Calculated properties

bixbyite scandium oxide, nitrogen interstitial by DD-RSH-CAM (remark: a lower state may be missing; the guest may have taken a host atom's site; the host's gap may be too wide; this method missed its lab check) => (-1/-3) charge transition level above the VBM 4.47 eV, (-1/-3) charge transition level below the CBM 2.81 eV
zinc-blende GaAs (space group F-43m), As on Ga's site next to Be on Ga's site, in its lowest form at each charge by r2SCAN meta-GGA => (0/-1) charge transition level above the VBM 0.80 eV, dε(0/-1)/dP, referenced to the VBM 21 meV/GPa, shift per unit pressure of the (0/-1) trap depth measured from the conduction band edge, EC − ET 89 meV/GPa
β-silicon nitride (space group P6₃/m), complex formed by a nitrogen vacancy and a titanium dopant on a silicon site, in its lowest form at each charge by r2SCAN meta-GGA (remark: not checked against measurements) => (+1/0) charge transition level above the VBM 1.32 eV, dε(+1/0)/dP, referenced to the VBM 5 meV/GPa, shift per unit pressure of the (+1/0) trap depth measured from the conduction band edge, EC − ET 10 meV/GPa
GaN (gallium nitride), complex formed by an indium dopant on a gallium site and an iron dopant on a gallium site, net spin 4 μB at charge +1 and 5 μB at charge 0 by r2SCAN meta-GGA (remark: this method missed its lab check) => (+1/0) charge transition level above the VBM 0.07 eV, (+1/0) charge transition level below the CBM 2.30 eV
4H-SiC (space group P63mc), C on Si's site next to interstitial F, on the hexagonal site of Si, net spin 0 μB at charge +1 and 1 μB at charge 0 by r2SCAN meta-GGA (remark: one charge is never the lowest (negative U); this method missed its lab check) => (+1/0) charge transition level above the VBM 1.44 eV, (+1/0) charge transition level below the CBM 1.16 eV
HfZrO₄ (HZO) (space group Pc), sulfur dopant on an oxygen site, on the O site with 2 Hf + 1 Zr neighbours at a mean 2.11 Å, net spin 0 μB at charge +4 and 1 μB at charge +3, in a metastable form at charge +4 by HSE06 hybrid DFT (remark: it has rearranged away from the named sites; one charge is never the lowest (negative U)) => (+4/+3) charge transition level above the VBM 1.91 eV, (+4/+3) charge transition level below the CBM 3.71 eV
rutile tin dioxide (space group P4₂/mnm), rhodium dopant on a tin site, net spin 2 μB at charge +1 and 1 μB at charge 0 by DD-r2SCAN => (+1/0) charge transition level above the VBM 1.35 eV, (+1/0) charge transition level below the CBM 2.64 eV
cubic C (carbon) (space group Fd3̄m), substitutional yttrium atom, net spin 0 μB at charge +1 and 1 μB at charge 0 by HSE06 hybrid DFT (remark: the spin is unsure; may be a broken-symmetry spin state) => (+1/0) charge transition level above the VBM 1.17 eV, (+1/0) charge transition level below the CBM 4.13 eV
F on Sb's site in free-standing monolayer antimonene (buckled honeycomb) by HSE06 hybrid DFT (remark: the carrier is lower when delocalised; the same atoms are lower as another defect; such values missed their lab check) => (+1/0) charge transition level above the VBM -0.33 eV, (+1/0) charge transition level below the CBM 2.13 eV, ε(+1/0) vs. vacuum -5.57 eV
C-type lanthanum oxide, silver interstitial by HSE06 hybrid DFT (remark: a lower state may be missing; the carriers may be the host's own; less sure for a partly filled d or f shell; r2SCAN misplaces the host's 4f levels; the host's gap may be too narrow; this method missed its lab check) => (+1/-1) charge transition level above the VBM 4.05 eV, (+1/-1) charge transition level below the CBM 0.90 eV
α-Al2O3 (space group R-3c), Zn on Al's site, net spin 2 μB at charge +1 and 1 μB at charge 0 by HISS (remark: this method missed its lab check) => (+1/0) charge transition level above the VBM 1.00 eV, (+1/0) charge transition level below the CBM 8.44 eV
tetragonal strontium titanate, cobalt dopant on a titanium site, net spin 2 μB at charge +1 and 1 μB at charge 0 by HISS (remark: the same atoms are lower as another defect; the spin is unsure; depends on the cell's size; the host itself traps this carrier about as well; may include a distortion of the host itself; this method missed its lab check) => (+1/0) charge transition level above the VBM 0.46 eV, (+1/0) charge transition level below the CBM 3.60 eV
Ge4SeS3 (space group P-1), interstitial B, an ordered alloy by DD-RSH-CAM (remark: a lower state may be missing; this method missed its lab check) => (+3/+1) charge transition level above the VBM 0.42 eV, (+3/+1) charge transition level below the CBM 1.15 eV, (-2/-3) charge transition level above the VBM 1.14 eV, (-2/-3) charge transition level below the CBM 0.43 eV
Si2CN4 (space group Aea2), interstitial P by r2SCAN with HSE06 band edges (remark: a lower state may be missing; the carriers may be the host's own; a charge may not be stable; the host's gap may be too narrow) => (-1/-2) charge transition level above the VBM 4.52 eV, (-1/-2) charge transition level below the CBM 1.25 eV
AlN (aluminum nitride), complex formed by the hydrogen interstitial and a titanium dopant on an aluminum site, net spin 0 μB at charge +2 and 1 μB at charge +1, in a metastable form at charge +2 by HSE06 hybrid DFT (remark: one charge is never the lowest (negative U); the pair isn't bound at some charges) => (+2/+1) charge transition level above the VBM 2.53 eV, (+2/+1) charge transition level below the CBM 3.07 eV
GaAl3P4 (space group P-43m), Ta on Al's site, an ordered alloy by HSE06 hybrid DFT (remark: spin-orbit coupling matters here, and is left out; less sure for a partly filled d or f shell) => (+2/+1) charge transition level above the VBM 0.56 eV, (+2/+1) charge transition level below the CBM 1.75 eV, (+1/0) charge transition level above the VBM 1.26 eV, (+1/0) charge transition level below the CBM 1.04 eV
ceria (CeO₂), lead dopant on a cerium site by r2SCAN with HSE06 band edges (remark: spin-orbit coupling matters here, and is left out; r2SCAN misplaces the host's 4f levels; the host's gap may be too narrow; the carriers probably lie mostly on the host's atoms) => (+3/+2) charge transition level above the VBM 0.62 eV, (+3/+2) charge transition level below the CBM 3.01 eV, (+2/0) charge transition level above the VBM 0.99 eV, (+2/0) charge transition level below the CBM 2.64 eV
MgAl2O4 spinel (space group Fd-3m), interstitial Ar by r2SCAN with HSE06 band edges (remark: a lower state may be missing; the carriers may be the host's own; the host's gap may be too narrow; the carriers probably lie mostly on the host's atoms) => (+2/+1) charge transition level above the VBM 2.44 eV, (+2/+1) charge transition level below the CBM 4.74 eV
rutile magnesium fluoride (space group P4₂/mnm), bismuth dopant on a magnesium site by HSE06 hybrid DFT (remark: spin-orbit coupling matters here, and is left out; a charge may not be stable; the carriers may be the host's own; the host's gap may be too narrow) => (+3/+2) charge transition level above the VBM 0.06 eV, (+3/+2) charge transition level below the CBM 9.41 eV
α-quartz silica, complex formed by the hydrogen interstitial and a silicon vacancy, net spin 1 μB at charge 0 and 0 μB at charge -1, in a metastable form at charge -1 by DD-r2SCAN => (0/-1) charge transition level above the VBM 5.80 eV, (0/-1) charge transition level below the CBM 4.78 eV
cubic AlAs₈Ga₇ (space group F4̄3m), iridium dopant on a gallium site, an ordered alloy, on the 4a site with 4 As neighbours at a mean 2.46 Å by G0W0 from r2SCAN + r2SCAN relaxation energies (remark: spin-orbit coupling matters here, and is left out; less sure for a partly filled d or f shell; a charge may not be stable; not converged with the cell's size; not checked against measurements) => (+2/+1) charge transition level above the VBM 0.19 eV
monoclinic hafnium oxide, complex formed by a niobium dopant on a hafnium site and a magnesium dopant on a hafnium site, in its lowest form at each charge by HSE06 hybrid DFT (remark: its two charges lie on unlike sites or axes; not checked against measurements) => (-1/-2) charge transition level above the VBM 4.27 eV, dε(-1/-2)/dP, referenced to the VBM 24 meV/GPa, shift per unit pressure of the (-1/-2) trap depth measured from the conduction band edge, EC − ET -23 meV/GPa
AlAs (aluminum arsenide), vanadium dopant on an aluminum site, net spin 2 μB at charge 0 and 3 μB at charge -1 by r2SCAN meta-GGA (remark: this method missed its lab check) => (0/-1) charge transition level above the VBM 1.61 eV, (0/-1) charge transition level below the CBM 0.20 eV
orthorhombic MgO₂Zn (space group Pmc2₁), copper dopant on a zinc site, an ordered alloy by r2SCAN with HSE06 band edges (remark: less sure for a partly filled d or f shell; the host's gap may be too narrow; this method missed its lab check) => (+1/0) charge transition level above the VBM 1.21 eV, (+1/0) charge transition level below the CBM 2.66 eV, (0/-1) charge transition level above the VBM 3.24 eV, (0/-1) charge transition level below the CBM 0.62 eV